{"compound": "(100) TiTa2NbC4 surface", "space_group": "I-4m2, no. 119", "system": "film thickness 11.0 Å", "method": "r²SCAN+SOC", "density of states N(E) averaged over approximately EF ± 0.2 eV [states/eV per atom]": 0.403}